r2SCAN predicts that Cr substituting for Mn (site 1 of 2) in Mn2FeTaO6 [R3] (1 in 8) has a lattice constant a of 5.213 Å, a lattice constant c of 14.02 Å, a mean distance from the doped site to its 6 nearest neighbours of 2.011 Å and a change in volume per atom of -0.295 %.

r2SCAN predicts that HgZn4SSe4 [F222] has a lattice constant a of 5.683 Å, a lattice constant b of 5.695 Å, a lattice constant c of 28.80 Å, a density of 5.772 g/cm³, a mean distance to the nearest neighbour of 2.447 Å and a mean distance from Se to its 4 nearest neighbours of 2.503 Å.

r2SCAN predicts that the point defect Br_Te (6-fold site) in a sheet of VTe5 (1 in 30) has a lattice constant a of 3.901 Å, a lattice constant b of 13.79 Å, a height between the outermost atoms of 4.953 Å, a mean distance from the doped site to its 6 nearest neighbours of 3.091 Å and a change in area per atom of 0.281 %.

r2SCAN gives Ge2Si5C5Sn2 [R3m] a lattice constant a of 3.427 Å and a lattice constant c of 60.60 Å.

r2SCAN+D3(BJ) predicts that the point defect I_S in 2H-tantalum disulphide (1 in 16) has a lattice constant a of 3.342 Å, a lattice constant c of 12.40 Å, a mean distance from the doped site to its 3 nearest neighbours of 2.849 Å and a change in volume per atom of 3.889 %.

HSE06 predicts that I substituting for S (site 2 of 3) in AgCu2PS4 [Pmn21] (1 in 16) has a lattice constant a of 7.740 Å, a lattice constant b of 6.324 Å, a lattice constant c of 6.396 Å, a mean distance from the doped site to its 4 nearest neighbours of 2.714 Å and a change in volume per atom of 3.527 %.

r2SCAN predicts that the point defect Pd_Pt in TiNb2Pt [P4_2/mmc] (1 in 8) has a lattice constant a of 5.131 Å, a lattice constant c of 5.122 Å, a mean distance from the doped site to its 12 nearest neighbours of 2.875 Å and a change in volume per atom of 0.059 %.

r2SCAN gives In substituting for Zn (site 4 of 7) in CdZn7S8 [Pm] (1 in 14) a lattice constant a of 6.743 Å, a lattice constant b of 3.860 Å, a lattice constant c of 12.77 Å, a mean distance from the doped site to its 4 nearest neighbours of 2.596 Å and a change in volume per atom of 2.537 %.

r2SCAN gives Ta2NbMo5 [I4/mmm] a lattice constant a of 4.526 Å, a lattice constant c of 12.80 Å, a density of 11.84 g/cm³, a mean distance to the nearest neighbour of 2.765 Å and a shortest distance between two atoms of 2.759 Å.

r2SCAN predicts that the point defect Pb_Ga in Ga2Al4AsSb5 [Pmm2] (1 in 8) has a lattice constant a of 4.321 Å, a lattice constant b of 13.01 Å, a lattice constant c of 6.103 Å, a mean distance from the doped site to its 4 nearest neighbours of 2.898 Å and a change in volume per atom of 1.653 %.

HSE06 gives the point defect Nb_Ta in sodium tetrathiotantalate [I-42m] (1 in 5) a lattice constant a of 6.197 Å, a lattice constant c of 11.85 Å, a mean distance from the doped site to its 4 nearest neighbours of 2.273 Å and a change in volume per atom of -0.007 %.

HSE06 gives trilithium niobate [Pmn2_1] a lattice constant a of 6.492 Å, a lattice constant b of 5.595 Å and a lattice constant c of 4.946 Å.